First-principles data

DFT (PBEsol) predicts that TaNb4Ru5 (space group P2/m) (+2.4% uniaxial strain along [001]) (remark: doubtful) has a ΔE vs. the undeformed cell of 6.351 meV atom⁻¹.

PET-MAD-S 1.6 (machine-learned potential) predicts that Ti2Ta5 (space group R-3m) (+2% uniaxial strain along [11-20], other dimensions held) has a ΔE vs. the undeformed cell of 4.001 meV atom⁻¹ and a uniaxial normal stress (compression negative) of 3.526 GPa.